SiH2Cl2* dissociation to SiHCl2* + H* on the (100) face of Ni-terminated δ-Ni2Si, axes chosen so that b < a < c, carrying 13.4 Si per nm², 1.05 nm² cell; optB88-vdW//rev-vdW-DF2 (remark: not checked against measurements; the surface itself rearranges); reaction energy for separately adsorbed reactants and products: -1.23 eV
the reaction Hf(NH3)I4* → Hf(NH2)I4* + H* on Hf/N-terminated HfN(100); optB88-vdW//rev-vdW-DF2 (remark: this method puts whole depositions too far uphill); reaction energy for separately adsorbed reactants and products: -0.57 eV